DFT results

[r2SCAN-D4//ωB97X-D3(BJ)] unimolecular decomposition of IrI(CO)(g) to Ir(CO)(g) and I(g) (remark: not checked against measurements; a ground state's spin is unsure): bond strength (BDE, 0 K) = 2.45 eV
[r2SCAN-D4//ωB97X-D3(BJ)] gas-phase dissociation AlHEt → AlH + C2H5 (remark: not checked against measurements): bond strength (BDE, 0 K) = 1.83 eV
[PBE0-D3(BJ)//ωB97X-D3(BJ)] gas-phase dissociation SnCl3(OSiMe3) → SnCl3 + OSiMe3 (remark: not checked against measurements): bond strength (BDE, 0 K) = 3.70 eV
[ωB97M-V//ωB97X-D3(BJ)] gas-phase dissociation HfI(NMe2)3 → HfI(NMe2)2 + NMe2 (remark: not checked against measurements): bond strength (BDE, 0 K) = 4.30 eV
[PBE0-D3(BJ)//ωB97X-D3(BJ)] unimolecular decomposition of AlCl₂(NCO)(g) to AlCl(NCO)(g) and Cl(g) (remark: not checked against measurements): bond strength (BDE, 0 K) = 4.89 eV
[ωB97M-V//ωB97X-D3(BJ)] the gas-phase dissociation GeH2MeCl → GeHMeCl + H (remark: not checked against measurements): bond strength (BDE, 0 K) = 3.49 eV
[B2GP-PLYP-D3(BJ)//ωB97X-D3(BJ)] the gas-phase dissociation TeO2Cl → TeO2 + Cl (remark: not checked against measurements): bond strength (BDE, 0 K) = 0.86 eV
[ωB97M-V//ωB97X-D3(BJ)] gas-phase dissociation Ta(NtBu)(NH2) → Ta(NtBu) + NH2 (remark: not checked against measurements): bond strength (BDE, 0 K) = 4.07 eV
[PBE0-D3(BJ)//ωB97X-D3(BJ)] unimolecular decomposition of HNO(g) to NH(g) and O(g) (remark: not checked against measurements): bond strength (BDE, 0 K) = 4.92 eV
[ωB97M-V//ωB97X-D3(BJ)] unimolecular decomposition of MoO₂I(g) to MoO₂(g) and I(g) (remark: not checked against measurements): bond strength (BDE, 0 K) = 3.06 eV
[PBE0-D3(BJ)//ωB97X-D3(BJ)] gas-phase dissociation ZrMeF3 → ZrMeF2 + F (remark: not checked against measurements): bond strength (BDE, 0 K) = 6.71 eV
[ωB97M-V//ωB97X-D3(BJ)] unimolecular decomposition of WH₂(g) to WH(g) and H(g) (remark: not checked against measurements): bond strength (BDE, 0 K) = 2.91 eV
[ωB97M-V//ωB97X-D3(BJ)] the gas-phase dissociation SnHCl → SnH + Cl (remark: not checked against measurements): bond strength (BDE, 0 K) = 3.84 eV
[ωB97M-V//ωB97X-D3(BJ)] gas-phase dissociation IrCp(CO)(OH2) → IrCp(OH2) + CO (remark: not checked against measurements; far from the other functionals; a ground state's spin is unsure): bond strength (BDE, 0 K) = 2.69 eV
[B2GP-PLYP-D3(BJ)//ωB97X-D3(BJ)] gas-phase dissociation GeHMe → GeMe + H (remark: not checked against measurements): bond strength (BDE, 0 K) = 2.82 eV
[PBE0-D3(BJ)//ωB97X-D3(BJ)] vapor-phase BF(OH) splitting into neutral BF and OH fragments (remark: not checked against measurements): bond strength (BDE, 0 K) = 4.24 eV
[B2GP-PLYP-D3(BJ)//ωB97X-D3(BJ)] the gas-phase dissociation InHEt → InEt + H (remark: not checked against measurements): bond strength (BDE, 0 K) = 1.30 eV
[r2SCAN-D4//ωB97X-D3(BJ)] unimolecular decomposition of AlF(OH)(g) to Al(OH)(g) and F(g) (remark: not checked against measurements): bond strength (BDE, 0 K) = 4.89 eV
[ωB97M-V//ωB97X-D3(BJ)] unimolecular decomposition of Ge(SiCl₃)Cl₃(g) to Ge(SiCl₃)Cl₂(g) and Cl(g) (remark: not checked against measurements): bond strength (BDE, 0 K) = 3.82 eV
[B2GP-PLYP-D3(BJ)//ωB97X-D3(BJ)] gas-phase dissociation SnF4(NMe3) → SnF3(NMe3) + F (remark: not checked against measurements): bond strength (BDE, 0 K) = 4.78 eV
[B2GP-PLYP-D3(BJ)//ωB97X-D3(BJ)] gas-phase dissociation Et2O → CH3CH2OCH2CH2 + H, parent molecule: diethyl ether (remark: not checked against measurements): bond strength (BDE, 0 K) = 4.24 eV
[PBE0-D3(BJ)//ωB97X-D3(BJ)] the gas-phase dissociation InH(NMe2) → InH + NMe2 (remark: not checked against measurements): bond strength (BDE, 0 K) = 1.05 eV
[ωB97M-V//ωB97X-D3(BJ)] reaction W(C₆H₆)(g) → W(g) + C₆H₆(g) (remark: not checked against measurements; a ground state's spin is unsure): bond strength (BDE, 0 K) = 1.95 eV
[CCSD(T)//ωB97X-D3(BJ)] the gas-phase dissociation MoH(CO)4 → Mo(CO)4 + H (remark: not checked against measurements): bond strength (BDE, 0 K) = 1.68 eV